When BaSbAs [Amm2, orthorhombic] is calculated with r²SCAN, the first-shell Sb bond distance (max.) is 3.698 Å. When ScK2SbTe3S [Pm, monoclinic] (ε_[001] = +2.4%, uniaxial) is calculated with r²SCAN, the first-shell Sb bond distance (max.) is 3.207 Å and the mean strain normal to the load axis is -0.549 %. We ran r²SCAN on Ga2NSb [Pmc2_1, orthorhombic] (ε_[100] = -1.2%, uniaxial) and found that its first-shell Sb bond distance (max.) is 2.688 Å and its mean strain normal to the load axis is 0.374 %. We ran r²SCAN on B4P2AsSb [Amm2, orthorhombic] and found that its first-shell Sb bond distance (max.) is 2.196 Å.